According to DFT (r2SCAN), a sheet of P2Se3 (+1% uniaxial strain in its plane, at right angles to a shortest lattice vector) (remark: doubtful: the k-points may have missed a band edge, or a crossing of bands) has an ionization potential of 5.61 eV.